Simulation summary

We ran MACE-MPA-0 (machine-learned potential) on Au₂GaSn₂Sb (#115) and found that its isotropic shear modulus μ (Hill approximation) is 5.15 GPa, its Young's modulus E in the Hill approximation is 15.07 GPa, its second-order elastic constant C11 is 78.85 GPa, its second-order elastic constant C12 is 67.19 GPa, its second-order elastic constant C13 is 55.15 GPa and its second-order elastic constant C33 is 93.04 GPa.

When Gd₂Co₂AlAs (#99) is calculated with PET-OMat-S (machine-learned potential), the isotropic shear modulus μ (Hill approximation) is 32.65 GPa, the Young's modulus E in the Hill approximation is 81.59 GPa, the second-order elastic constant C11 is 103.4 GPa, the second-order elastic constant C12 is 10.58 GPa, the second-order elastic constant C13 is 46.16 GPa and the second-order elastic constant C33 is 76.50 GPa.

Experiment gives SiC (6H, P63mc) a Young's modulus of 470 GPa (single crystal, 298 K, indentation on basal plane; platelets with minor 4H, indentation elastic recovery). Experiment gives SiC (phase not stated) a shear modulus of 181 GPa (sublimed, 3.157 g/cm3). We ran PET-MAD-S 1.6 (machine-learned potential) on 2H-SiC (#186) (started as wurtzite) and found that its isotropic shear modulus μ (Hill approximation) is 171.6 GPa, its Young's modulus E in the Hill approximation is 402.8 GPa, its second-order elastic constant C11 is 459.7 GPa, its second-order elastic constant C12 is 104.1 GPa, its second-order elastic constant C13 is 55.55 GPa and its second-order elastic constant C33 is 504.5 GPa.

We ran PET-OMat-S (machine-learned potential) on ordered HgSe₀.₅Te₀.₅ (#156) and found that its isotropic shear modulus μ (Hill approximation) is 13.10 GPa, its Young's modulus E in the Hill approximation is 35.01 GPa, its second-order elastic constant C11 is 53.72 GPa, its second-order elastic constant C12 is 29.62 GPa, its second-order elastic constant C13 is 22.60 GPa and its second-order elastic constant C33 is 62.91 GPa.

When CaAl2Si2-type BaCd₂As₂ is calculated with CHGNet 0.3.0 (machine-learned potential), the isotropic shear modulus μ (Hill approximation) is 4.15 GPa, the Young's modulus E in the Hill approximation is 11.94 GPa, the second-order elastic constant C11 is 40.09 GPa, the second-order elastic constant C12 is 34.04 GPa, the second-order elastic constant C13 is 27.72 GPa and the second-order elastic constant C33 is 38.11 GPa.

When CdScAlTe₄ (#82) is calculated with SevenNet-l3i5 (machine-learned potential), the isotropic shear modulus μ (Hill approximation) is 10.71 GPa, the Young's modulus E in the Hill approximation is 27.66 GPa, the second-order elastic constant C11 is 31.88 GPa, the second-order elastic constant C12 is 17.48 GPa, the second-order elastic constant C13 is 17.25 GPa and the second-order elastic constant C33 is 31.15 GPa.

When half-Heusler HfPdSn (#216) is calculated with revPBE, the isotropic shear modulus μ (Hill approximation) is 56.35 GPa, the Young's modulus E in the Hill approximation is 145.7 GPa, the second-order elastic constant C11 is 177.1 GPa, the second-order elastic constant C12 is 87.29 GPa and the second-order elastic constant C44 is 65.56 GPa.

When NiCu₃Al (#160) is calculated with EAM (force field), the isotropic shear modulus μ (Hill approximation) is 29.08 GPa, the Young's modulus E in the Hill approximation is 78.33 GPa, the second-order elastic constant C11 is 136.2 GPa, the second-order elastic constant C12 is 62.74 GPa, the second-order elastic constant C13 is 48.44 GPa and the second-order elastic constant C33 is 178.1 GPa.

When Tl₂CO (#156) is calculated with SevenNet-l3i5 (machine-learned potential), the isotropic shear modulus μ (Hill approximation) is 25.23 GPa, the Young's modulus E in the Hill approximation is 67.37 GPa, the second-order elastic constant C11 is 109.7 GPa, the second-order elastic constant C12 is 58.79 GPa, the second-order elastic constant C13 is 46.10 GPa and the second-order elastic constant C33 is 96.36 GPa.

When Pt₃Fe (#221) (on the lattice of Ni3Fe) is calculated with EAM (force field), the isotropic shear modulus μ (Hill approximation) is 63.08 GPa, the Young's modulus E in the Hill approximation is 183.3 GPa, the second-order elastic constant C11 is 670.0 GPa, the second-order elastic constant C12 is 636.8 GPa and the second-order elastic constant C44 is 140.5 GPa.

We ran LDA on TiSiO4 (F-43m) and found that its isotropic shear modulus μ (Hill approximation) is 25.41 GPa, its Young's modulus E in the Hill approximation is 71.25 GPa, its second-order elastic constant C11 is 143.7 GPa, its second-order elastic constant C12 is 109.7 GPa and its second-order elastic constant C44 is 33.26 GPa.

We ran MACE-MPA-0 (machine-learned potential) on Zn4ZrN2As2 (P4/mmm) (remark: doubtful: the cell is unstable against strain in DFT) and found that its isotropic shear modulus μ (Hill approximation) is 31.14 GPa, its Young's modulus E in the Hill approximation is 85.54 GPa, its second-order elastic constant C11 is 142.4 GPa, its second-order elastic constant C12 is 124.4 GPa, its second-order elastic constant C13 is 82.14 GPa and its second-order elastic constant C33 is 156.2 GPa.